Computed values

When Ta3Se2S2 (space group Cm, No. 8) is calculated with MACE-MPA-0 (machine-learned potential) (remark: doubtful: the cell and its end members may not have kept one structure), the enthalpy of mixing ΔH_mix from the C2/m end members Ta3S4 and Ta3Se4 is 19.88 meV atom⁻¹.